First-principles data

## Pd6AlSb (P4/mmm)
GGA-PBEsol results
remark: doubtful: it relaxed to a cell whose proportions differ from the given one's by over 8%
density of electronic states g(E) within roughly 0.4 eV on either side of the Fermi level: 0.450 states/eV per atom